DFT results

montroydite (mercury monoxide) | PET-OMAD-S+D3(BJ) (machine-learned potential) (remark: without LO-TO splitting) | top optical phonon 576 cm-1